{"compound": "3C-CSi", "system": "interstitial manganese diffusion, +1 charge state", "method": "CCSD(T) embedded in RPA+", "remark": "At the highest saddle the closed shell isn't the lowest electronic state; If the spin changes on the way, to 4 unpaired electrons, the barrier in r2SCAN could be as low as 2.45 eV; If the spin changes on the way, to 4 unpaired electrons, the barrier in HSE06 could be as low as 2.24 eV; If the spin changes on the way, to 2 unpaired electrons, the barrier in r2SCAN in the smaller cell could be as low as 3.25 eV; this method missed its lab check", "3D migration barrier [eV]": 4.04}
{"compound": "Ag2CdSiTe4", "space_group": "I-42m", "system": "Ag vacancy, in the growth that favours it most", "method": "r2SCAN+rVV10 with HSE06 band edges", "formation energy for E_F in the middle of the band gap [eV]": -0.08}